DFT results

cubic Mn₃Si (Pm3̄n) | OFR2 (remark: doubtful) | density of states N(E) averaged over approximately EF ± 0.2 eV 1.297 states/eV per atom
Ba2C2Br (C2/c), on the lattice of Ba2C2I | r²SCAN | density of states N(E) averaged over approximately EF ± 0.2 eV 0.461 states/eV per atom
tetragonal GaPt₆Ta (P4/mmm) | HSE | density of states N(E) averaged over approximately EF ± 0.2 eV 0.121 states/eV per atom | arithmetic mean of the Voigt and Reuss shear moduli 101.6 GPa | Young's modulus (Voigt–Reuss–Hill average) 269.1 GPa | c11 365.7 GPa | c12 206.0 GPa | c13 201.4 GPa
Ga3AlNAs3 (P3m1) | v2-sregTM | density of states N(E) averaged over approximately EF ± 0.2 eV 0.066 states/eV per atom
tetragonal Zr₂O (P4₂/mnm) | r²SCAN | density of states N(E) averaged over approximately EF ± 0.2 eV 0.460 states/eV per atom
tetragonal Pt₂ZrSi₂ (I4/mmm), constrained to the ZrNi₂Si₂ lattice | r²SCAN | density of states N(E) averaged over approximately EF ± 0.2 eV 0.506 states/eV per atom
tetragonal PtRhSr₂Si₂ (P4̄m2), constrained to the Sr₂RhCoSi₂ lattice | HSE | density of states N(E) averaged over approximately EF ± 0.2 eV 0.259 states/eV per atom
VNbCN (C2/m) | r²SCAN | density of states N(E) averaged over approximately EF ± 0.2 eV 0.358 states/eV per atom
Nb4InAlC2 (P-6m2) | SOGGA | density of states N(E) averaged over approximately EF ± 0.2 eV 0.419 states/eV per atom
tetragonal Mo₄Ti₃ (I4/mmm), -1.6% equibiaxial strain in (001) | r2SCAN+SOC | density of states N(E) averaged over approximately EF ± 0.2 eV 0.972 states/eV per atom
TiNbSi2As2 (P4mm) | HSE | density of states N(E) averaged over approximately EF ± 0.2 eV 0.246 states/eV per atom | arithmetic mean of the Voigt and Reuss shear moduli 111.3 GPa | Young's modulus (Voigt–Reuss–Hill average) 269.9 GPa | c11 299.6 GPa | c12 88.34 GPa | c13 74.61 GPa
tetragonal BiLa₂ (I4/mmm), constrained to the La₂Sb lattice | GGA-PBEsol | density of states N(E) averaged over approximately EF ± 0.2 eV 1.355 states/eV per atom
LaPtAu2 (C2/c) | GGA-PBEsol | density of states N(E) averaged over approximately EF ± 0.2 eV 0.439 states/eV per atom
orthorhombic NiRh₄Mo₃ (Cmm2) | vdW-DF-cx | density of states N(E) averaged over approximately EF ± 0.2 eV 1.008 states/eV per atom
rhombohedral CoLaO₃ (R3̄c), -0.5% equibiaxial strain in (0001) | GGA-PBEsol | density of states N(E) averaged over approximately EF ± 0.2 eV 0.504 states/eV per atom | total energy per atom referenced to zero strain 0.692 meV per atom | direction-averaged in-plane stress σip (positive for tension) -1.712 GPa
FeAgCu2 (I-4m2) | r²SCAN | density of states N(E) averaged over approximately EF ± 0.2 eV 0.508 states/eV per atom | ⟨vF⟩ 5.056 10⁵ m/s | spin polarization near the Fermi level -47.06 % | maximum spin magnetic moment on a single atom 3.259 Bohr magnetons | μ_orb of the most magnetic element 0.062 Bohr magnetons
monoclinic AlFe₅ (C2/m), spin-restricted | DFT-LDA | density of states N(E) averaged over approximately EF ± 0.2 eV 1.633 states/eV per atom
tetragonal NiPt₂Fe (P4/mmm) | GGA-PBEsol | density of states N(E) averaged over approximately EF ± 0.2 eV 0.890 states/eV per atom | ⟨vF⟩ 3.246 10⁵ m/s | spin polarization near the Fermi level -54.50 % | maximum spin magnetic moment on a single atom 3.167 Bohr magnetons
tetragonal Ni₂ZrSi₂ (I4/mmm) | HSE12 | density of states N(E) averaged over approximately EF ± 0.2 eV 0.316 states/eV per atom
trigonal TiW₂Si₂C₅ (P3m1) | HSE (remark: doubtful: the average over energy may be far from the value at the Fermi level itself, and can even change the other way) | density of states N(E) averaged over approximately EF ± 0.2 eV 0.350 states/eV per atom
Al4N2AsSb (P-4m2), on the lattice of Ga4N2AsSb | MS-B86bl | density of states N(E) averaged over approximately EF ± 0.2 eV 0.238 states/eV per atom
monoclinic Nb₇Mo₃ (C2/m), constrained to the Ta₃Nb₇ lattice | r²SCAN | density of states N(E) averaged over approximately EF ± 0.2 eV 1.011 states/eV per atom
cubic CoRh₇ (Fm3̄m) | HSE (remark: not the ground state) | density of states N(E) averaged over approximately EF ± 0.2 eV 0.675 states/eV per atom | spin polarization near the Fermi level 4.83 % | arithmetic mean of the Voigt and Reuss shear moduli 153.1 GPa | Young's modulus (Voigt–Reuss–Hill average) 384.6 GPa | c11 410.8 GPa | c12 188.3 GPa
beta-WB, (001) biaxial strain, ε∥ = +2.4%, ε⊥ = 0 | r²SCAN | density of states N(E) averaged over approximately EF ± 0.2 eV 0.417 states/eV per atom | ⟨vF⟩ 6.418 10⁵ m/s | total energy per atom referenced to zero strain 29.29 meV per atom | direction-averaged in-plane stress σip (positive for tension) 17.59 GPa